Crystal, Case, Theory, Remark, Result
Mo(110)-(2×1) with 0.5 ML of O in threefold hollow sites, "surface Mo atom (bonded to O and 10 Mo, and to S of the adsorbate; 1.1 Å below the adsorbate-free surface's top heavy atom) beside intact adsorbed MeSH, surface coverage 0.89 nm⁻²", r2SCAN on r2SCAN+rVV10 geometries, "at best metastable, as a reacted form is lower", "Bader charge on Mo in the ground state 0.46 e; net Bader charge of the core-ionized molybdenum atom, core-hole charge included 0.02 e"
"one Mo atom on free-standing monolayer 1H-MoS2 with a 21.8° tilt boundary of pentagons and heptagons, with S-S bonds", where it lands, r2SCAN+rVV10, -, Bader partial charge of molybdenum 1.16 e; shortest molybdenum–sulfur distance 2.34 angstrom; nearest-neighbor Mo-Mo distance 2.54 angstrom
an extra Mo atom in amorphous La2O3, "charge +2, mean over cells' lowest sites", r2SCAN, a learned potential made the glass; charge or spin leaves the guest in some cells, Bader partial charge of molybdenum 1.34 e; total spin magnetic moment 2.7 Bohr magnetons
an extra Mo atom in fluorosilicate glass (SiOF) with 7% F, "charge 0, mean over cells", r2SCAN, the glass is a bond-switching model, Bader charge of Mo at the start of migration 1.06 e; total spin moment at the initial state (IS) of the hop 4 Bohr magnetons; shortest interatomic distance to Mo in the initial state of migration 1.97 angstrom; elastic strain energy of the glass network at the start of migration 6.37 eV
bare TiN(100), "Mo atom (bonded to 5 Cl, and to N of the surface) of intact adsorbed MoCl5, coverage 0.86 per nm²", r2SCAN on r2SCAN+rVV10 geometries, may be in another magnetic state, "Bader charge on Mo in the ground state 1.56 e; net Bader charge of the core-ionized molybdenum atom, core-hole charge included 1.16 e; change in adsorbate Bader electron population from the ground state to the core-hole state (overestimates electron transfer) 1.22"
Mo adatom on free-standing graphene with a 21.8° tilt grain boundary of pentagon-heptagon pairs, as adsorbed, r2SCAN+rVV10, -, Bader partial charge of molybdenum 0.55 e; shortest molybdenum–carbon distance 2.28 angstrom
one molybdenum atom on an unsupported 1H-WSe2 monolayer with a pair of selenium vacancies stacked directly above one another in the two faces, as adsorbed, r2SCAN+rVV10, -, Bader partial charge of molybdenum 0.26 e; Hirshfeld moment on Mo 0.00 Bohr magnetons; total spin magnetic moment 0 Bohr magnetons; shortest molybdenum–tungsten distance 2.41 angstrom; shortest molybdenum–selenium distance 2.74 angstrom
Mo atom inserted into amorphous Ga2O3, "+4 charge state, average over supercells", r2SCAN, a learned potential made the glass, Bader charge of Mo at the start of migration 2.31 e; total spin moment at the initial state (IS) of the hop 2 Bohr magnetons; shortest interatomic distance to Mo in the initial state of migration 1.93 angstrom; elastic strain energy of the glass network at the start of migration 7.43 eV